First-principles data

compound, symmetry, system, method, remark, result
a-SiO2 (4.1 OH/nm²), -, "band of the bend of OH bonded to Si (mixed with the motion of the slab's own bonds; the higher in wavenumber of 2 such; one mode per cell) at the reacting site before the step O-H* + SiCl4 → O-SiCl3* + HCl, 1.5 nm² per periodic cell", PBEsol, "such values missed their lab check in r2SCAN+rVV10; one small patch, and a learned potential made the glass; less sure, as it couples to atoms that were held", harmonic wavenumber 852 cm-1
hexagonal gallium nitride, -, "Si-F pair (Si_Ga–F_i), charge 0, Cs symmetry, local vibrational mode: the highest of 10 found about its light atoms", RPBE at r²SCAN's lattice, further local modes may be missing, harmonic wavenumber 837 cm-1
amorphous InGaZnO4 with 6.9 OH per nm², -, "band of the Ga-O stretch of OH bonded to Ga (2 modes per cell) at the reacting site after the step O-HfCl3* + H2O → O-HfCl2(OH)* + HCl (earlier: HfCl4 binds at O-H and loses Cl as HCl), 1.2 nm² cell", PBEsol, "such values missed their lab check in r2SCAN+rVV10; one small patch, and a learned potential made the glass; other bonds also changed, which the equation doesn't show; the product may have lower forms", harmonic wavenumber (intensity-weighted mean) 621 cm-1
beta-silicon nitride, "P6_3/m, No. 176", "Ge-Si pair (Ge_Si–Si_N), charge +2, Cs symmetry, local vibrational mode: the 3rd highest of 3, mostly of atoms other than the defect's Si, in a phonon gap", PBEsol at r²SCAN's lattice, "its lab check passed, but had no case like this; may lie within the host's longitudinal optical band", harmonic wavenumber 754 cm-1
"Ru(0001), with a quarter layer of O in hcp hollows (2×2)", -, "band of the skeletal bend at N bonded to two C and two Ru (mixed with the rock of CH3 bonded to N; symmetric Ru-N stretch of N bonded to two C and two Ru; the highest in wavenumber of 3 such; one mode per cell) at the reacting site after the step Ti(NMe2)4 → Ti(NMe2)3* + NMe2*, 1.0 nm² per periodic cell", PBEsol, such values missed their lab check in r2SCAN+rVV10; the product may have lower forms, harmonic wavenumber 511 cm-1
"hydroxylated monoclinic HfO2(-111), with 2.3 terminal OH and 2.3 bridging OH per nm²", -, "band of the skeletal bend at Si bonded to two C, N and O (2 modes per cell) at the reacting site after the step O-H* + SiMe2(NMe2)2 → O-SiMe2(NMe2)* + HNMe2, 1.3 nm² cell", PBEsol, "such values missed their lab check in r2SCAN+rVV10; the product may have lower forms; less sure, as it couples to atoms that were held", harmonic wavenumber (intensity-weighted mean) 349 cm-1
2H-WSe2, P63/mmc, "Nb on W's site next to P on Se's site, 2H polytype, at the measured lattice, charge 0, Cs symmetry, local vibrational mode: the 2nd highest of 3", HSE06, -, harmonic wavenumber 367 cm-1
uncovered (110) face of tungsten, -, "band of the antisymmetric W-C stretch of C bonded to O and three W (mixed with the symmetric W-O stretch of O bonded to C and two W; the higher in wavenumber of 2 such; one mode per cell) at the reacting site after the step Mo(CO)6 → Mo(CO)5* + CO*, 1.1 nm² per periodic cell", r²SCAN+rVV10, such values missed their lab check in r2SCAN+rVV10; the product may have lower forms, harmonic wavenumber 426 cm-1
AlN(10-10) with 1 ML OH atop surface Al and 1 ML H atop surface N (one per site), -, "band of the bend of OH bonded to Al (mixed with the Al-O stretch of OH bonded to Al; 3 modes per cell) at the reacting site before the step O-H* + SiMe3(NMe2) → O-SiMe3* + HNMe2, 0.9 nm² per periodic cell", r²SCAN+rVV10, -, harmonic wavenumber (intensity-weighted mean) 838 cm-1; harmonic wavenumber with D in place of H 614 cm-1
"OH/H-terminated Ge(100)-(2×1) (one of each per dimer, all OH on the same side of the dimer row)", -, "gain peak (mostly the O-H stretch of weakly hydrogen-bonded OH bonded to Ge) in the infrared difference spectrum (after less before, reacting groups only, field normal to the surface, 20 cm-1 line width) of the step O-H* + HfCl4 → O-HfCl3* + HCl, 1.3 nm² per periodic cell", r²SCAN+rVV10, the product may have lower forms, harmonic wavenumber 3702 cm-1
uncovered (111) face of iridium, -, "band of the rock of CH3 bonded to N (the 2nd highest in wavenumber of 4 such; one mode per cell) at the reacting site after the step Hf(NMe2)4 → Hf(NMe2)3* + NMe2*, 1.0 nm² per periodic cell", r²SCAN+rVV10, such values missed their lab check in r2SCAN+rVV10; the product may have lower forms, harmonic wavenumber 1193 cm-1; harmonic wavenumber with D in place of H 1043 cm-1
bare Mo(110), -, "band of the symmetric Mo-F stretch of F bonded to three Mo (one mode per cell) at the reacting site before the step F* + BF2* → BF3 (earlier: BF3 dissociates at its bond to F), 1.1 nm² cell", r²SCAN+rVV10, such values missed their lab check in r2SCAN+rVV10, harmonic wavenumber 413 cm-1
zincblende gallium arsenide, -, "O-vacancy pair (O_As–V_Ga), charge 0, C3v symmetry, local vibrational mode: the only one, 2-fold degenerate", r2SCAN, a nearby empty level may soften the modes too much; another spin is lower in r2SCAN, "harmonic wavenumber 413 cm-1; harmonic wavenumber (64-site cell, one k-point) 414 cm-1; harmonic wavenumber (¹⁸O in place of ¹⁶O at the defect's O) 391 cm-1"
clean (2 × 1) Si(001) surface, -, "band of the scissor of SiH2 bonded to Cl and Ge (one mode per cell) at the reacting site after the step SiH3Cl(g) → SiH2Cl* + H* (at neighbouring atoms of two dimers in one row (bare Si and bare Ge)), 2.4 nm² per periodic cell", PBEsol, the product may have lower forms, harmonic wavenumber 880 cm-1